{"compound": "Al2ScGaO6", "space_group": "Cm", "method": "SevenNet-l3i5 (machine-learned potential)", "bulk modulus [GPa]": 149}